Computed values

crystal & system & method & magnetic moment per atom [μB per atom] \\
\hline
double perovskite Ca$_2$CoTeO$_6$ & (010) face, 11.2-Å-thick slab & r2SCAN+rVV10 & 0.4 \\